Calculated properties

Within rev-vdW-DF2, S₄Se₄Sn₂TiZr (P1̄) (remark: doubtful: it relaxed to a cell whose proportions differ from the given one's by over 8%) is found to have a volume of 23.7 Å³ per atom.
Within BEEF-vdW, the point defect Vac_{Ir} (q = 0) (next to 1 Co, 8 Ir and 3 Ni) in CoIr₆Ni (C2/m) (calculated in a cell of 32 atoms) is found to have a density of states within about 0.4 eV of the Fermi level of 1.214 states/eV per atom, a spin polarisation near the Fermi level of -3.71 %, a net spin moment of the cell of 7.588 μB and a largest spin moment on one atom of 1.471 μB.
Within GGA-PBEsol, CuGeNO (Pmc2₁) (remark: doubtful) is found to have a hole mass (harmonic mean over directions) of 1.167 m_e.
The (0 1 0) facet of MgO₃V (Cmcm) (15.2 Å thick) was studied in HSE06 hybrid DFT, where its mean distance to the nearest neighbour equals 1.811 Å, its distance between the film's outermost nuclei equals 14.71 Å and its shortest distance between two atoms equals 1.576 Å.
Within r²SCAN-L, CoIrTi (Imma) (remark: doubtful: it includes the strain energy of another functional's geometry) is found to have an energy of mixing from TiCo2 and TiIr2 in the Fd-3m structure of -80.14 meV/atom.
C₄Ti₂VW (R3̄m) was studied in r2SCAN meta-GGA, where its lattice constant a equals 3.023 Å and its lattice constant c equals 29.85 Å.
Within r2SCAN meta-GGA, Ba₂MgSi₂Sr (Pmc2₁) is found to have a formation energy of -0.42 eV per atom.
The point defect Va_{Ta} (q = 0) (next to 1 Au, 3 Ta and 12 V) in AuTa₃V₈ (P3m1) (36-atom supercell, referenced to the pure elements) was studied in LAK (remark: doubtful: it includes the strain energy of another functional's geometry), where its formation energy equals 5.39 eV.
Within HSE06 hybrid DFT, the point defect P_{O} (6-fold site) in lanthanum copper oxide (La₂CuO₄) (Cmce) (site fraction 1/16) is found to have a density of states within about 0.4 eV of the Fermi level of 0.113 states/eV per atom.
Within HSE06 hybrid DFT, a neutral In vacancy (site 2 of 2) in Ca9In3N2 (P-3m1) (28-atom cell) (remark: doubtful: the average over energy may be far from the value at the Fermi level itself, and can even change the other way) is found to have a density of states within about 0.4 eV of the Fermi level of 0.557 states/eV per atom.
Fe₅NiPd₃Pt (P4mm) was studied in PET-OMat-S (machine-learned potential), where its elastic constant C44 equals 102.8 GPa, its Poisson's ratio (Hill average) equals 0.220, its longitudinal speed of sound in a polycrystal equals 4.579 km/s, its transverse speed of sound in a polycrystal equals 2.743 km/s and its elastic Debye temperature equals 381.0 K.
A neutral N-on-C antisite (next to 4 Nb and 1 Ti) in TiNbCN (P-6m2) (36-atom cell) was studied in HSE06 hybrid DFT, where its density of states within about 0.4 eV of the Fermi level equals 0.401 states/eV per atom.